Calculated properties

With PET-MAD-S 1.6 (machine-learned potential), we obtain for L12 PdCu$_3$ (space group No. 221) an E$_f$ of -0.10 eV atom⁻¹.